Simulation summary

MnFe3Ni12 in P4/mmm, (001)-plane biaxial strain: -1.6% / SevenNet-0 (machine-learned potential) / energy relative to the unstrained cell: 3.026 meV/atom / mean in-plane stress, positive in tension: -2.783 GPa
GaInPSb in R3m / PBEsol / lattice constant a: 4.239 Å / lattice constant c: 20.74 Å / density: 5.206 g/cm³ / mean distance to the nearest neighbour: 2.476 Å / shortest distance from Sb to its first shell of neighbours: 2.617 Å / longest distance from Sb to its first shell of neighbours: 2.819 Å